First-principles data

We ran r2SCAN+rVV10 on Ti3TaTe8 (R-3m) and found that its average net Bader charge per Ti atom is 1.47 e, its average net Bader charge per Ta atom is 1.39 e and its average net Bader charge per Te atom is -0.72 e.
When IrGa3 (#44) is calculated with DFT-r2SCAN, the calculated energy gap is 0.00 eV.
When BaRhIrGe2 (I-4m2) is calculated with DFT-r2SCAN, the barium 5p occupation number per atom is 6.0, the mean energy of the filled barium 5p states measured from the Fermi level is -13.84 eV, the rhodium 4d occupation number per atom is 8.4, the mean energy of the filled rhodium 4d states measured from the Fermi level is -2.91 eV, the iridium 5d occupation number per atom is 8.1 and the mean energy of the filled iridium 5d states measured from the Fermi level is -3.14 eV.
When C22H28N4O6 (#2) is calculated with r2SCAN+rVV10 shifted to the HSE06 gap, the index of refraction at 589 nm for light polarized 53° from the c-axis is 1.54, the 589 nm refractive index along an indicatrix axis inclined at 11° to b is 1.81 and the index of refraction at 589 nm along a principal axis tilted 26° from a is 1.82.
When V2Co2Pd (#127) is calculated with DFT-r2SCAN, the color coordinate L* is 83, the colour parameter a* is -1, the CIE 1976 b* coordinate is -2 and the CIELAB chroma C* is 2.
When Hf4ZnAl (#12) is calculated with DFT-r2SCAN, the second-order elastic constant C46 is 14.6 GPa.
When La8Co3Zn2 (#10) is calculated with DFT-r2SCAN, the La 5d PDOS at E_F (states/eV/La atom) is 0.70, the La 4f PDOS at E_F (states/eV/La atom) is 0.072, the Co 3d PDOS at E_F (states/eV/Co atom) is 0.29 and the Zn 3d PDOS at E_F (states/eV/Zn atom) is 0.009.
When double perovskite Cs2TlAgBr6 is calculated with r2SCAN+rVV10, the shortest Ag–Br distance is 2.74 Å, the shortest Tl–Br distance is 2.79 Å and the shortest Cs–Br distance is 3.91 Å.
When Au5GaAl (#74) is calculated with DFT-r2SCAN, the N(E_F) including spin-orbit coupling is 0.34 per eV per atom.
When YHfGe (I4/mmm) is calculated with DFT-r2SCAN, the optical reflectivity R at 450 nm is 41 %, the optical reflectivity R at 550 nm is 46 %, the optical reflectivity R at 633 nm is 46 % and the optical reflectivity R at 650 nm is 47 %.
When Rb5NaBi2 (P63/mmc) is calculated with r2SCAN+rVV10, the E_hull is 49 meV atom⁻¹, the cohesive energy is 1.74 eV per atom, the mass density is 3.61 g/cm³ and the ΔH_f (incl. SOC) is -0.445 eV per atom.
We ran DFT-r2SCAN on YNiGaAl3 (Cmcm) and found that its optical reflectivity R at 450 nm is 57 %, its optical reflectivity R at 550 nm is 56 %, its optical reflectivity R at 633 nm is 56 % and its optical reflectivity R at 650 nm is 56 %.